Q: What does r2SCAN meta-GGA give for Al$_{3}$Ga$_{2}$Li$_{5}$O$_{10}$ (space group C2/m, monoclinic)?
A: The net moment is 0.00 μB per atom.